Simulation summary

With r²SCAN+U, we obtain for GaUCl5 in C2/c, monoclinic an electrons per atom (filled shells, Cl 3p) of 5.3 and a band centre from the valence band top (filled shells, Cl 3p) of -2.48 eV.
Calculations on ScCoIr2B2 in Cmmm, orthorhombic with r²SCAN yield an electrons per atom (filled shells, B 2p) of 2.6 and a band centre from the Fermi level (filled shells, B 2p) of -5.00 eV.
With r²SCAN, we obtain for YZrCu3 in Cmcm, orthorhombic an electrons per atom (filled shells, Y 4d) of 2.3, a band centre from the Fermi level (filled shells, Y 4d) of -2.41 eV, an electrons per atom (filled shells, Zr 4d) of 3.2, a band centre from the Fermi level (filled shells, Zr 4d) of -1.79 eV, an electrons per atom (filled shells, Cu 3d) of 9.7 and a band centre from the Fermi level (filled shells, Cu 3d) of -3.38 eV.
With r²SCAN, we obtain for LiRuGa2 in Fm-3m, cubic an electrons per atom (filled shells, Ru 4d) of 7.6, a band centre from the Fermi level (filled shells, Ru 4d) of -2.23 eV, an electrons per atom (filled shells, Ga 4s) of 1.1, a band centre from the Fermi level (filled shells, Ga 4s) of -7.26 eV, an electrons per atom (filled shells, Ga 4p) of 2.1 and a band centre from the Fermi level (filled shells, Ga 4p) of -3.80 eV.
With r²SCAN+rVV10, we obtain for KNaHgTe2 in I-4m2, tetragonal an electrons per atom (filled shells, K 3p) of 6.0, a band centre from the valence band top (filled shells, K 3p) of -14.29 eV, an electrons per atom (filled shells, Hg 5d) of 10, a band centre from the valence band top (filled shells, Hg 5d) of -6.80 eV, an electrons per atom (filled shells, Te 5s) of 1.9 and a band centre from the valence band top (filled shells, Te 5s) of -10.53 eV.
Calculations on PbTiV2O8 in Cc with r²SCAN yield an electrons per atom (filled shells, V 3d) of 2.9, a band centre from the valence band top (filled shells, V 3d) of -3.22 eV, an electrons per atom (filled shells, O 2p) of 4.8 and a band centre from the valence band top (filled shells, O 2p) of -2.30 eV.
With r²SCAN, we obtain for FePd4Cu4 in I4/mmm, tetragonal an electrons per atom (filled shells, Fe 3d) of 6.4, a band centre from the Fermi level (filled shells, Fe 3d) of -4.18 eV, an electrons per atom (filled shells, Pd 4d) of 9.4, a band centre from the Fermi level (filled shells, Pd 4d) of -2.98 eV, an electrons per atom (filled shells, Cu 3d) of 9.8 and a band centre from the Fermi level (filled shells, Cu 3d) of -2.63 eV.
With r²SCAN, we obtain for NaTl2YF6 in C2/m, monoclinic an electrons per atom (filled shells, Tl 6s) of 1.9, a band centre from the valence band top (filled shells, Tl 6s) of -1.76 eV, an electrons per atom (filled shells, Tl 6p) of 0.4, a band centre from the valence band top (filled shells, Tl 6p) of -2.40 eV, an electrons per atom (filled shells, Y 4d) of 1.0 and a band centre from the valence band top (filled shells, Y 4d) of -2.91 eV.
With r²SCAN+rVV10, we obtain for Tl6SI2Cl2 in C2/m, monoclinic an electrons per atom (filled shells, Tl 6s) of 1.8, a band centre from the valence band top (filled shells, Tl 6s) of -4.44 eV, an electrons per atom (filled shells, Tl 6p) of 1.0, an electrons per atom (filled shells, S 3p) of 4.6, a band centre from the valence band top (filled shells, S 3p) of -1.71 eV and an electrons per atom (filled shells, I 5p) of 5.2.
Calculations on ScGa6Al in P4/mmm with r²SCAN yield an electrons per atom (filled shells, Al 3p) of 1.7 and a band centre from the Fermi level (filled shells, Al 3p) of -5.55 eV.
With r²SCAN+rVV10, we obtain for YAsSe4 in P-1 an electrons per atom (filled shells, Y 4d) of 1.7, an electrons per atom (filled shells, As 4s) of 1.5, a band centre from the valence band top (filled shells, As 4s) of -12.44 eV, an electrons per atom (filled shells, As 4p) of 2.9, an electrons per atom (filled shells, Se 4p) of 4.4 and a band centre from the valence band top (filled shells, Se 4p) of -2.17 eV.
With r²SCAN, we obtain for Mn5Si3 in Cmmm, orthorhombic an electrons per atom (filled shells, Mn 3d) of 5.9, a band centre from the Fermi level (filled shells, Mn 3d) of -2.57 eV, an electrons per atom (filled shells, Si 3p) of 3.1 and a band centre from the Fermi level (filled shells, Si 3p) of -4.66 eV.
With r²SCAN, we obtain for La2YPt3Ge4 in P-4m2, tetragonal an electrons per atom (filled shells, La 5d) of 2.1, a band centre from the Fermi level (filled shells, La 5d) of -2.62 eV, an electrons per atom (filled shells, La 4f) of 0.2, a band centre from the Fermi level (filled shells, La 4f) of -1.65 eV, an electrons per atom (filled shells, Y 4d) of 2.1 and a band centre from the Fermi level (filled shells, Y 4d) of -2.41 eV.
With r²SCAN, we obtain for ZrAuZn in P63/mmc, hexagonal an electrons per atom (filled shells, Zr 4d) of 3.4, a band centre from the Fermi level (filled shells, Zr 4d) of -2.24 eV, an electrons per atom (filled shells, Au 5d) of 9.6, a band centre from the Fermi level (filled shells, Au 5d) of -5.35 eV, an electrons per atom (filled shells, Zn 3d) of 9.9 and a band centre from the Fermi level (filled shells, Zn 3d) of -7.65 eV.
Calculations on Tl3Sc(BO3)2 in P-3m1, trigonal with r²SCAN yield an electrons per atom (filled shells, B 2p) of 1.1, a band centre from the valence band top (filled shells, B 2p) of -4.56 eV, an electrons per atom (filled shells, O 2p) of 4.9 and a band centre from the valence band top (filled shells, O 2p) of -2.82 eV.
Calculations on Cu3Zn3(AsO4)4 in P21/c with r²SCAN+U yield an electrons per atom (filled shells, As 4p) of 1.2, a band centre from the valence band top (filled shells, As 4p) of -5.08 eV, an electrons per atom (filled shells, O 2p) of 5.1 and a band centre from the valence band top (filled shells, O 2p) of -2.99 eV.
With r²SCAN+rVV10, we obtain for BaAlSbS4 in P21/m, monoclinic an electrons per atom (filled shells, S 3p) of 4.9 and a band centre from the valence band top (filled shells, S 3p) of -1.97 eV.
Calculations on Na2TbMoO4(PO4) in Ibca, orthorhombic with r²SCAN yield an electrons per atom (filled shells, Tb 5d) of 1.2, a band centre from the valence band top (filled shells, Tb 5d) of -2.89 eV, an electrons per atom (filled shells, Mo 4d) of 3.4, a band centre from the valence band top (filled shells, Mo 4d) of -3.22 eV, an electrons per atom (filled shells, P 3p) of 1.0 and a band centre from the valence band top (filled shells, P 3p) of -4.67 eV.
Calculations on KCd(NO2)3 in R3 with r²SCAN yield an electrons per atom (filled shells, O 2p) of 4.5 and a band centre from the valence band top (filled shells, O 2p) of -4.30 eV.
Calculations on Y3Ru2 in I4/mmm, tetragonal with r²SCAN+rVV10 yield an electrons per atom (filled shells, Y 4d) of 2.0, a band centre from the Fermi level (filled shells, Y 4d) of -1.77 eV, an electrons per atom (filled shells, Ru 4d) of 7.5 and a band centre from the Fermi level (filled shells, Ru 4d) of -1.70 eV.
With r²SCAN, we obtain for UPdSb in P63/mmc, hexagonal an electrons per atom (filled shells, Sb 5s) of 1.4, a band centre from the Fermi level (filled shells, Sb 5s) of -10.09 eV, an electrons per atom (filled shells, Sb 5p) of 3.5 and a band centre from the Fermi level (filled shells, Sb 5p) of -3.22 eV.
With r²SCAN+rVV10, we obtain for Ba2Y2Bi2S in I4/mmm an electrons per atom (filled shells, Ba 5p) of 6.0, a band centre from the Fermi level (filled shells, Ba 5p) of -14.82 eV, an electrons per atom (filled shells, Y 4d) of 2.2, an electrons per atom (filled shells, Bi 6s) of 1.7, a band centre from the Fermi level (filled shells, Bi 6s) of -11.17 eV and an electrons per atom (filled shells, Bi 6p) of 4.4.
With r²SCAN+U, we obtain for K2UI5 in Pnma, orthorhombic an electrons per atom (filled shells, K 3p) of 6.0, a band centre from the valence band top (filled shells, K 3p) of -13.93 eV, an electrons per atom (filled shells, U 6d) of 1.8, an electrons per atom (filled shells, U 5f) of 3.2, a band centre from the valence band top (filled shells, U 5f) of -0.15 eV and an electrons per atom (filled shells, I 5p) of 5.4.
Calculations on Zn2GeF6 in P-31m, trigonal with r²SCAN yield an electrons per atom (filled shells, Zn 3d) of 10, a band centre from the valence band top (filled shells, Zn 3d) of -4.35 eV, an electrons per atom (filled shells, Ge 4s) of 1.9, a band centre from the valence band top (filled shells, Ge 4s) of -4.41 eV, an electrons per atom (filled shells, Ge 4p) of 0.7 and a band centre from the valence band top (filled shells, Ge 4p) of -4.87 eV.